DFT results

Within r2SCAN meta-GGA, the v_Ga-Fᵢ complex in GaN (total spin moment of 1 μB in the +1 charge state and 2 μB in the 0 charge state) (remark: the spin is unsure; may be a broken-symmetry spin state; the same atoms are lower as another defect) is found to have a mass-weighted atomic displacement between the relaxed +1 and 0 charge states of 1.28 amu^½ Å and a largest single-atom relaxation between charge states +1 and 0 of 0.08 Å.

Within HSE06 hybrid DFT, the Al_Si-Ge_Si complex in α-quartz O₂Si (total magnetic moment 2 μB for q = +1 and 1 μB for q = 0, metastable configuration at q = +1) (remark: the pair isn't bound at some charges) is found to have a mass-weighted atomic displacement between the relaxed +1 and 0 charge states of 2.32 amu^½ Å and a largest single-atom relaxation between charge states +1 and 0 of 0.18 Å.

The La_Hf-Cuᵢ complex in monoclinic HfO₂ (total magnetic moment 0 μB for q = 0 and 1 μB for q = -1, metastable configuration at q = 0) was studied in HSE06 hybrid DFT (remark: one charge is never the lowest (negative U)), where its mass-weighted atomic displacement between the relaxed 0 and -1 charge states equals 2.87 amu^½ Å and its largest single-atom relaxation between charge states 0 and -1 equals 0.21 Å.

The S_C-Hᵢ complex in diamond (C) (total spin moment of 1 μB in the 0 charge state and 0 μB in the -1 charge state) was studied in HSE06 hybrid DFT, where its mass-weighted atomic displacement between the relaxed 0 and -1 charge states equals 0.78 amu^½ Å and its largest single-atom relaxation between charge states 0 and -1 equals 0.11 Å.

The Ge_Si-Ti_Si complex in 4H-CSi (on a hexagonal Si lattice site and a quasi-cubic Si lattice site, respectively, total spin moment 0 μB in the 0 charge state and 1 μB in the -1 charge state) was studied in r2SCAN meta-GGA (remark: the pair isn't bound at some charges; one charge would lose its carrier to a band), where its mass-weighted atomic displacement between the relaxed 0 and -1 charge states equals 0.96 amu^½ Å and its largest single-atom relaxation between charge states 0 and -1 equals 0.10 Å.

Pt on Si's site next to Se on Si's site in diamond cubic Si [Fd-3m] (net spin 1 μB at charge +1 and 2 μB at charge 0) was studied in DD-r2SCAN (remark: the spin is unsure), where its mass-weighted atomic displacement between the relaxed +1 and 0 charge states equals 1.56 amu^½ Å and its largest single-atom relaxation between charge states +1 and 0 equals 0.09 Å.

The Bi_La defect in hexagonal La₂O₃ [No. 164] (total spin moment of 1 μB in the +1 charge state and 0 μB in the 0 charge state) was studied in r2SCAN meta-GGA (remark: one charge is never the lowest (negative U)), where its mass-weighted atomic displacement between the relaxed +1 and 0 charge states equals 1.71 amu^½ Å and its largest single-atom relaxation between charge states +1 and 0 equals 0.14 Å.

The v_Ti defect in rutile O₂Ti (total magnetic moment 0 μB for q = -2 and 1 μB for q = -3, metastable configuration at q = -3) was studied in HSE06 hybrid DFT (remark: one charge is never the lowest (negative U); an unsure charge correction; depends on the cell's size), where its mass-weighted atomic displacement between the relaxed -2 and -3 charge states equals 1.47 amu^½ Å and its largest single-atom relaxation between charge states -2 and -3 equals 0.11 Å.

The Ti_Zr defect in monoclinic O₂Zr [No. 14] (total spin moment of 1 μB in the -1 charge state and 2 μB in the -2 charge state) was studied in HISS, where its mass-weighted atomic displacement between the relaxed -1 and -2 charge states equals 1.38 amu^½ Å and its largest single-atom relaxation between charge states -1 and -2 equals 0.12 Å.

Within HSE06 hybrid DFT, a C vacancy near the interface of SiO2 on 4H-SiC(1-100) (0.2 Å into the 4H-SiC from interface 1, at a site bonded to 1 O + 3 Si) (remark: one site in one model; one charge is only metastable; the defect moves or rebonds away from this site; its rebonding leaves an atom further out short of a bond; this method missed its lab check; includes rebonding) is found to have a ΔQ between the relaxed geometries of charge states +2 and +1 of 4.9 amu^½ Å.

Within r2SCAN meta-GGA, C on Si's site next to a vacancy of N in β-Si3N4 [P63/m] (on the N site with 3 Si neighbours at a mean 1.74 Å, net spin 1 μB at charge -2 and 0 μB at charge -3, in a metastable form at charge -2) (remark: it has rearranged away from the named sites; the same atoms are lower as another defect) is found to have a mass-weighted atomic displacement between the relaxed -2 and -3 charge states of 1.68 amu^½ Å and a largest single-atom relaxation between charge states -2 and -3 of 0.26 Å.

The C_Al-v_O complex in alpha-Al₂O₃ [No. 167] (total magnetic moment 0 μB for q = +3 and 1 μB for q = +2, metastable configuration at q = +2) was studied in r2SCAN meta-GGA (remark: it has rearranged away from the named sites; one charge is never the lowest (negative U); an unsure charge correction), where its mass-weighted atomic displacement between the relaxed +3 and +2 charge states equals 1.88 amu^½ Å and its largest single-atom relaxation between charge states +3 and +2 equals 0.23 Å.

Within r2SCAN meta-GGA, S on O's site next to a vacancy of Ga in β-Ga2O3 [C2/m] (on the Ga site with 4 O neighbours at a mean 1.84 Å and the O site with 3 Ga neighbours at a mean 1.87 Å, net spin 0 μB at charge +1 and 1 μB at charge 0) (remark: one charge is never the lowest (negative U); the same atoms are lower as another defect; it has rearranged away from the named sites) is found to have a mass-weighted atomic displacement between the relaxed +1 and 0 charge states of 3.90 amu^½ Å and a largest single-atom relaxation between charge states +1 and 0 of 0.51 Å.

Within DD-r2SCAN, vanadium (V, which isn't a vacancy) on Al's site in wurtzite AlN [P63mc] (net spin 0 μB at charge +2 and 1 μB at charge +1) is found to have a mass-weighted atomic displacement between the relaxed +2 and +1 charge states of 0.88 amu^½ Å and a largest single-atom relaxation between charge states +2 and +1 of 0.08 Å.